Computed values

formula; symmetry; system; theory; remark; result
triclinic Zn12SbAs7O24; P1; -; r2SCAN meta-GGA; -; "hole effective mass mh* harmonically averaged over directions 3.940 m₀; polycrystalline shear modulus in the Voigt-Reuss-Hill approximation 17.32 GPa; Young's modulus (Voigt–Reuss–Hill average) 44.27 GPa; maximum zone-centre vibrational frequency of the computational cell 811.8 cm-1; ΔE_mix vs. P21/c Zn3As2O6 and P21/c Zn3Sb2O6 0.532 meV per atom; ν_VRH 0.278"
monoclinic Sb2AsS2; C2/m; zinc on the antimony site (3-fold site), 1 in 12; r2SCAN meta-GGA; doubtful: it includes the strain energy of another functional's geometry; substitution energy E_sub 0.6 eV
tetragonal Mg2Pt4Pd2B (101) surface; I4/mmm; 9.3 Å film; HSE06 hybrid DFT; -; E_vac − EF 5.0 eV
hexagonal Y2Pt3Cu; P63/mmc; lanthanum on the yttrium site, 1 in 12; DFT (PBEsol); -; substitution energy E_sub 0.4 eV
monoclinic CoAsO4; C2/m; -; DFT-LDA; doubtful: it includes the strain energy of another functional's geometry; enthalpy of formation -1.3 eV/atom
H4NCl phase III; -; -; MS2; -; calculated E_gap 5.7 eV
tetragonal Nb2MoCo (110) surface; P4/mmm; 8.9 Å film; r2SCAN meta-GGA; -; net spin moment 0.3 μB/atom
orthorhombic Ir3Ni5; Cmmm; neutral nickel vacancy (site 2 of 3), 32-atom cell, Ni-rich; r2SCAN meta-GGA; -; formation energy E_f 1.6 eV
cubic PdTl2Cl6 (110) surface; Fm-3m; 13.7 Å film; rev-vdW-DF2; -; electron affinity χ 6.1 eV
ordered GaTe0.5S0.5; -; tin on the gallium site (next to 1 Ga and 3 Te) in a sheet, 1 in 18; DFT (PBEsol); -; "calculated largest spacing between adjacent energy levels near the Fermi level 0.769 eV; calculated HOMO-LUMO gap 0.000 eV"
monoclinic Sc6Te3SeS2; C2/m; -; vdW-DF3-opt2; -; density of electronic states g(E) within roughly 0.4 eV on either side of the Fermi level 0.515 states/eV per atom
orthorhombic Sc5Rh6Ga; Immm; neutral scandium vacancy (site 2 of 3), 24-atom cell; r2SCAN meta-GGA; -; max. displacement of host atoms 0.128 Å
triclinic PdTe4; P-1; neutral hydrogen interstitial, 30-atom cell; OFR2; -; density of electronic states g(E) within roughly 0.4 eV on either side of the Fermi level 0.516 states/eV per atom
tetragonal Rh4Al (110) surface; I4/m; 4.2 Å film; EV93; -; E_vac − EF 3.9 eV
TiTa; Cmmm; -; HSE06 hybrid DFT; doubtful: it includes the strain energy of another functional's geometry; enthalpy of formation 0.1 eV/atom
triclinic Cd3Hg2STe4 (010) surface; P1; 4.5 Å film; HSE06 hybrid DFT; -; calculated E_gap 2.4 eV
monoclinic W3GaAl3Ge2 (001) surface; C2; 6.7 Å film; HSE06 hybrid DFT; -; density of electronic states g(E) within roughly 0.2 eV on either side of the Fermi level 0.404 states/eV per atom
rhombohedral Ge3C (11-20) surface; R-3m; 9.1 Å film; MACE-MPA-0 (machine-learned potential); -; γ_surf 0.4 J m-2
tetragonal TaPd6Bi; P4/mmm; platinum on the palladium site (next to 8 Pd and 4 Ta), 1 in 24; optPBE-vdW; doubtful: it includes the strain energy of another functional's geometry; substitution energy E_sub -0.3 eV
Hf3Si3N8; C2; neutral Hf vacancy (site 1 of 2), 28-atom cell; GLLB-SC; -; "calculated largest spacing between adjacent energy levels near the Fermi level 1.323 eV; calculated HOMO-LUMO gap 1.323 eV"
tetragonal Li4Ba4Bi3Sb; I4mm; -; HSE06 hybrid DFT; -; ΔE_mix vs. P4/nmm LiBaBi and P4/nmm LiBaSb 1.036 meV per atom
InTeS2; R-3m; -; TM; -; "density of electronic states g(E) within roughly 0.2 eV on either side of the Fermi level 0.358 states/eV per atom; mean Fermi speed 5.172 10⁵ m/s"
Ti2Ir2Sn; P4/mbm; neutral Ir vacancy, 30-atom cell, from the pure elements; DFT (PBEsol); -; formation energy E_f 2.3 eV
monoclinic ordered Cd0.2Hg0.8S; Cm; -; r2SCAN meta-GGA; -; enthalpy of formation -0.3 eV/atom